Computed values

Within the study of a defect (r2SCAN, against HSE06's band edges, with one trapped carrier's self-interaction removed), Na incorporated on the Ca sublattice in rock-salt calcium sulphide is found to have a defect formation energy E_f (EF at midgap, most favorable chemical potentials) of -0.24 eV. Sb incorporated on the Te sublattice in rhombohedral KErTe2 [R-3m] was studied in the study of a defect (r2SCAN+rVV10, against HSE06's band edges, with one trapped carrier's self-interaction removed), where its defect formation energy E_f (EF at midgap, most favorable chemical potentials) equals 0.68 eV. Within the study of a defect (r2SCAN, against HSE06's band edges), Be on Al's site in AlH3 [Fd-3m] is found to have a defect formation energy E_f (EF at midgap, most favorable chemical potentials) of 1.64 eV. A native H interstitial in α-sodamide was studied in the study of a defect (r2SCAN, against HSE06's band edges), where its defect formation energy E_f (EF at midgap, most favorable chemical potentials) equals -0.01 eV. Within the study of a defect (r2SCAN+rVV10, against HSE06's band edges, with one trapped carrier's self-interaction removed), In incorporated on the Sn sublattice in orthorhombic ThSnSe3 [Pnma] is found to have a defect formation energy E_f (EF at midgap, most favorable chemical potentials) of 0.51 eV, an emission peak energy of 0.87 eV and a classical carrier capture barrier ΔEb of 0.43 eV. Within the study of a defect (r2SCAN+rVV10, against HSE06's band edges), H at an interstitial site in orthorhombic dicesium trisulfide [Cmc2_1] is found to have a defect formation energy E_f (EF at midgap, most favorable chemical potentials) of 0.70 eV. Pb incorporated on the Bi sublattice in russellite BWO was studied in the study of a defect (r2SCAN, against HSE06's band edges), where its defect formation energy E_f (EF at midgap, most favorable chemical potentials) equals 0.57 eV and its classical carrier capture barrier ΔEb equals 0.20 eV. H at an interstitial site in cubic cesium silver antimony chloride was studied in the study of a defect (r2SCAN+rVV10, against HSE06's band edges), where its defect formation energy E_f (EF at midgap, most favorable chemical potentials) equals 1.71 eV and its E_f(H_i⁺, EF = E_VBM) equals 1.16 eV. H at an interstitial site in rhombohedral CrZr6I12 [R-3] was studied in the study of a defect (r2SCAN+rVV10, against HSE06's band edges), where its defect formation energy E_f (EF at midgap, most favorable chemical potentials) equals 0.37 eV. H at an interstitial site in monoclinic CsCuAu2S2 [C2/m] was studied in the study of a defect (r2SCAN+rVV10, against HSE06's band edges), where its defect formation energy E_f (EF at midgap, most favorable chemical potentials) equals 1.87 eV and its E_f(H_i⁺, EF = E_VBM) equals 1.28 eV. Interstitial H in SmAgSe2 [P-421m] was studied in the study of a defect (r2SCAN+rVV10, against HSE06's band edges), where its defect formation energy E_f (EF at midgap, most favorable chemical potentials) equals 1.68 eV. Within the study of a defect (r2SCAN+rVV10, against HSE06's band edges), H at an interstitial site in tetragonal CsSrSb [P4/nmm] is found to have a defect formation energy E_f (EF at midgap, most favorable chemical potentials) of 1.33 eV. Within the study of a defect (r2SCAN, against HSE06's band edges, with one trapped carrier's self-interaction removed), Li incorporated on the Zn sublattice in tetragonal ZnBeS2 [I-42d] is found to have a defect formation energy E_f (EF at midgap, most favorable chemical potentials) of -0.34 eV. P incorporated on the S sublattice in tetragonal Zn2GeS4 [I-4] was studied in the study of a defect (r2SCAN+rVV10, against HSE06's band edges), where its defect formation energy E_f (EF at midgap, most favorable chemical potentials) equals 1.44 eV. Within the study of a defect (r2SCAN+rVV10, against HSE06's band edges), P incorporated on the S sublattice in orthorhombic YAcS3 [Pnma] is found to have a defect formation energy E_f (EF at midgap, most favorable chemical potentials) of 1.24 eV, an emission peak energy of 0.53 eV and a classical carrier capture barrier ΔEb of 0.06 eV. H at an interstitial site in normal spinel magnesium indium sulfide was studied in the study of a defect (r2SCAN, against HSE06's band edges), where its defect formation energy E_f (EF at midgap, most favorable chemical potentials) equals 1.09 eV.